First-principles data

1. Mg2Zn3CdS2Se4 [P1, #1], biaxially strained by -4.5% in the (100) plane: DFT (PBEsol) strain energy E_s 32.69 meV/atom, mean biaxial stress (tension positive) -5.171 GPa
2. ordered RbMg0.5Cd0.5F3 [Fm-3m, #225], biaxially strained by +2.25% in the (001) plane: vdW-DF-C09 strain energy E_s 6.668 meV/atom, mean biaxial stress (tension positive) 3.027 GPa
3. ZnN6 [P21/c], +1.5% biaxial strain in the (100) plane: r2SCAN+rVV10 strain energy E_s 0.752 meV/atom, mean biaxial stress (tension positive) 0.536 GPa
4. Al3PAs2 [I-4m2, #119], biaxially strained by +1% in the (001) plane: PBEsol+D3 strain energy E_s 1.475 meV/atom, mean biaxial stress (tension positive) 1.085 GPa
5. Zn2GaPN4 [I-4, #82], under biaxial strain of +3% in the (001) plane, other dimensions fixed: PBEsol+U strain energy E_s 22.28 meV/atom, mean biaxial stress (tension positive) 11.26 GPa
6. SnSi2 [I-4m2], -1% biaxial strain in the (001) plane: PET-OMat-S (machine-learned potential) strain energy E_s 1.785 meV/atom, mean biaxial stress (tension positive) -1.149 GPa
7. BaTeSe2 [P4mm], -2% biaxial strain in the (001) plane: BEEF-vdW strain energy E_s 10.60 meV/atom, mean biaxial stress (tension positive) -2.663 GPa
8. MgCdSSe [Pmm2], +1.6% biaxial strain in the (010) plane, other dimensions held: DFT (PBEsol) strain energy E_s 4.378 meV/atom, mean biaxial stress (tension positive) 1.844 GPa
9. H2HgNCl [Pmma, #51], -1% uniaxial strain parallel to [010]: rVV10 strain energy E_s 0.095 meV/atom, tension-positive uniaxial stress -0.195 GPa
10. ordered In0.5Ga0.5S [P21/m, #11], biaxially strained by +2.4% in the (010) plane: DFT (PBEsol) strain energy E_s 3.806 meV/atom, mean biaxial stress (tension positive) 0.891 GPa
11. Mg3VO4 [P2/c, #13], biaxially strained by -3.6% in the (100) plane: r2SCAN meta-GGA (remark: doubtful: two programs disagree under PBEsol) strain energy E_s 30.76 meV/atom
12. CdHg3Te4 [I-42m], +6.75% shear strain between [001] and [110]: optPBE-vdW strain energy E_s 8.703 meV/atom, τ_shear 1.114 GPa
13. Ca3SiO [Imma, #74], -1.2% uniaxial strain parallel to [010]: r2SCAN+D4 strain energy E_s 1.238 meV/atom, tension-positive uniaxial stress -1.620 GPa
14. SnPbGe3Si3 [Pm, #6], biaxially strained by +0.8% in the (001) plane: GFN1-xTB (tight binding) strain energy E_s 0.933 meV/atom, mean biaxial stress (tension positive) 0.712 GPa
15. Zr2PbGeS6Se2 [Cm], +1% biaxial strain in the (100) plane: PET-MAD-S 1.6+D3(BJ) (machine-learned potential) strain energy E_s 1.173 meV/atom, mean biaxial stress (tension positive) 0.759 GPa
16. NaLuS2 [R-3m, #166], under biaxial strain of +3% in the (0001) plane, other dimensions fixed: PET-MAD-S 1.6 (machine-learned potential) strain energy E_s 17.12 meV/atom, mean biaxial stress (tension positive) 4.020 GPa
17. WC-type ZrS, biaxially strained by +2% in the (10-10) plane: HISS strain energy E_s 13.44 meV/atom, mean biaxial stress (tension positive) 6.080 GPa
18. CdAl4P4Te [R3m, #160], -2% uniaxial strain parallel to [11-20]: DFT-LDA strain energy E_s 2.942 meV/atom, tension-positive uniaxial stress -2.039 GPa
19. Sr2Ge [Fm-3m, #225], -1.5% uniaxial strain parallel to [111]: DFT (PBEsol) strain energy E_s 0.904 meV/atom, tension-positive uniaxial stress -0.535 GPa
20. BaSe2S [P-421m, #113], -3% uniaxial strain parallel to [100]: PBEsol+D3 strain energy E_s 2.648 meV/atom, tension-positive uniaxial stress -1.039 GPa
21. ordered Pd4Te0.5S0.5 [P-4, #81], biaxially strained by -0.8% in the (001) plane: CHGNet 0.3.0 (machine-learned potential) strain energy E_s 0.426 meV/atom, mean biaxial stress (tension positive) -0.609 GPa
22. rock-salt CaO, under biaxial strain of -3% in the (111) plane, other dimensions fixed: rigid-ion Morse (force field) strain energy E_s 22.50 meV/atom, mean biaxial stress (tension positive) -9.505 GPa
23. CaTlSbBr2Cl4 [C2, #5], uniaxial strain ∥ [001]: +3%, transverse dimensions constant: MACE-MPA-0 (machine-learned potential) strain energy E_s 1.325 meV/atom, tension-positive uniaxial stress 0.375 GPa
24. CdBe3S3Se [Pmm2], -3% uniaxial strain along [100]: MACE-MPA-0 (machine-learned potential) strain energy E_s 5.521 meV/atom, tension-positive uniaxial stress -3.373 GPa